Simulation summary

The (110) surface of Zr2Co3Si4 [Cmce] (4.8 Å film) was studied in LDA, where its calculated band gap equals 0.0 eV.
BaCdP2O7 [P-1] was studied in HSE06, where its unit cell dimension a equals 5.681 Å, its unit cell dimension b equals 7.090 Å and its c-axis length equals 7.691 Å.
Within LDA, LaAuGa5 [P4/mmm] is found to have a DOS within ~0.4 eV of EF of 0.413 states/eV per atom.
Within r²SCAN, a neutral Al-on-Ge antisite in Fe2AlGe [P4/mmm] (32-atom cell) (remark: doubtful: the cells may be in different spin or electronic states, so their differences needn't come from the stated change) is found to have a DOS within ~0.4 eV of EF of 0.506 states/eV per atom, a near-EF spin polarization of -37.81 %, a M_tot per cell of 4.943 Bohr magnetons and a largest atomic spin magnetic moment of 1.163 Bohr magnetons.